Calculated properties

rev-vdW-DF2 gives PCl3 adsorbed on bare Ru(0001) (coverage 0.99 per nm², intact) (remark: at best metastable, as a reacted form is lower in r2SCAN+rVV10) a min. d(P–Ru), adsorbate P to surface Ru of 2.15 Å.